1. saddle point for N migration into the Ta(110) surface, 1.6 N atoms/nm², between its most stable site on the surface and that up to 2.15 Å deep: rev-vdW-DF2 Δr_max (host atoms) 0.45 Å, host-lattice strain energy 0.92 eV
2. subsurface interstitial N under the Al/Sc-terminated Al3Sc(111) surface, the most weakly bound atom of an adsorbed layer of 4.6 N atoms/nm² (4 per cell), with the others left on the surface, most stable site 2.15 to 4.3 Å deep: rev-vdW-DF2 greatest distance moved by a host atom under the combined influence of the cell's N atoms 0.72 Å, lattice distortion energy of the host per cell, induced by all N atoms together 1.14 eV
3. atomic F on the Al/Ir-terminated IrAl(110) surface, 2.0 F atoms/nm², most stable site: rev-vdW-DF2 (remark: has an imaginary mode, so a lower structure may lie near) Δr_max (host atoms) 0.49 Å, host-lattice strain energy 0.33 eV
4. H adatom on Ir(111), 1.7 H atoms/nm², most stable site: rev-vdW-DF2 Δr_max (host atoms) 0.08 Å, host-lattice strain energy 0.04 eV
5. atomic O on the Si-terminated C54-TiSi2(111) surface, axes a < b < c, the most weakly bound atom of an adsorbed layer of 10.3 O atoms/nm² (7 per cell), with the others left on the surface, most stable site: rev-vdW-DF2 (remark: the clean surface is partly reconstructed; metastable, as a structure with one of the layer's atoms under the surface lies lower) greatest distance moved by a host atom under the combined influence of the cell's O atoms 1.12 Å, lattice distortion energy of the host per cell, induced by all O atoms together 3.60 eV
6. interstitial N atom in the subsurface layers of the Ni/Si-terminated NiSi(111) slab, axes b < a < c, the most weakly bound atom of an adsorbed layer of 5.2 N atoms/nm² (4 per cell), with the others left on the surface, most stable site up to 2.15 Å deep: rev-vdW-DF2 (remark: the layer reconstructs the surface, and other reconstructions may be lower) greatest distance moved by a host atom under the combined influence of the cell's N atoms 1.55 Å, lattice distortion energy of the host per cell, induced by all N atoms together 2.74 eV
7. the transition state for diffusion of C into the Rh(100) surface, 1.7 C atoms/nm², between its most stable site up to 2.15 Å deep and that 2.15 to 4.3 Å deep: rev-vdW-DF2 Δr_max (host atoms) 0.34 Å, host-lattice strain energy 1.41 eV